Computed values

compound & symmetry & system & method & remark & result \\
\hline
monoclinic Y3Zn4Ga4 & C2/m, no. 12 & neutral Zn-site vacancy (VZn), 33-atom cell & r2SCAN+D3(BJ) & - & average DOS within approximately ±0.4 eV of the Fermi level 0.330 states/eV per atom \\
monoclinic Ba2Mn2As2O & C2/m, no. 12 & neutral H in an interstitial position (H_i), 28-atom cell & HSE06 & - & theoretical largest E_g near the Fermi energy 0.949 eV; theoretical electronic gap between occupied and empty levels 0.949 eV; net magnetic moment of the simulation cell (spin only) 1 μ_B; maximum local spin moment 4.003 μ_B \\
orthorhombic YScIr & Pnma, no. 62 & (0 0 1) face, 12.8 Å film & MS-B86bl & - & work function φ 2.86 eV \\
orthorhombic MoCoNi2Si5 & Imm2, no. 44 & (0 1 0) face, 7.6 Å film & HSE06 & doubtful: it includes the strain energy of another functional's geometry & surface formation energy 1.66 J/m^2 \\
cadmium(II) oxide & - & slab cut parallel to the (10-10) plane, about 13 Å thick & HSEsol & - & theoretical E_g 1.19 eV \\
rhombohedral RuCo5Ni & R3m, no. 160 & - & PBEsol & - & net spin moment 1.17 Bohr magnetons per atom \\
orthorhombic Ag5In3 & Cmmm, no. 65 & Ge atom occupying an In lattice site (GeIn) (next to 8 Ag and 4 In), 1 in 12 & r2SCAN & - & unit-cell edge length a 8.337 angstrom; b lattice parameter 8.548 angstrom; cell length c 4.300 angstrom; avg. dopant–NN distance (12 neighbors) 2.999 angstrom; change in average atomic volume -0.555 % \\
HfZrSn2S8 & - & (100) film, about 12 Å thick, with Se for the outermost S & HISS & - & IP 6.61 eV \\
Hf4AuSnN2 & P-6m2 & - & PBEsol & - & compression modulus 178 GPa \\
cubic Pt3RhAl4 & Im-3m, no. 229 & - & HSE06 & doubtful: it includes the strain energy of another functional's geometry & enthalpy of mixing ΔH_mix from the Pm-3m end members RhAl and PtAl 25.99 meV/atom \\
rhombohedral Ga4AlP3As2 & R3m, no. 160 & (11-20) face, 5.9 Å film & HSE06 & - & IP 5.76 eV \\
monoclinic Ca8PtIn2 & C2/m, no. 12 & - & r2SCAN+SOC & doubtful: it includes the strain energy of another functional's geometry & E_f -0.46 eV atom⁻¹ \\
monoclinic lithium platinate & C2/m, no. 12 & - & PBEsol & - & volume 9.2 Å³ per atom \\
monoclinic InSbS & C2/m, no. 12 & Se atom occupying a S lattice site (SeS), 1 in 12 & r2SCAN+D3(BJ) & - & theoretical largest E_g near the Fermi energy 1.205 eV; theoretical electronic gap between occupied and empty levels 1.205 eV \\
SrNiTeO6 & P312 & (11-20) surface, 10.0 Å film & r2SCAN+rVV10 & doubtful: the cells may be in different spin or electronic states, so their differences needn't come from the stated change & IP 6.31 eV \\
CaMnF6 & Fm-3m & Na substituting for Ca, 1 in 4 & PBEsol+SOC & - & net magnetic moment of the simulation cell (spin only) 11 μ_B; maximum local spin moment 2.668 μ_B; largest orbital moment magnitude on any atom 0.119 μ_B \\